Computed values

InGaZnO4 (amorphous), O atom (bonded to 2 In and 1 Ga; 3.01 Å from the defect) at an O vacancy holding two H (charge 0; as two H on metals; the missing O was bonded to 3 In and 1 Zn; nearest metals In at 1.8 Å, Zn at 2.0 Å, In at 2.2 Å, In at 2.6 Å and Ga at 3.5 Å); HSE06 on r2SCAN geometries (remark: such values missed their lab check; a learned potential made the glass; includes a lasting rearrangement of the glass); ¹⁷O C_Q: 6.15 MHz